* Mo1 Ta2 Ti2 [No. 2]: HSE06 density of states within about 0.4 eV of the Fermi level 0.883 states/eV per atom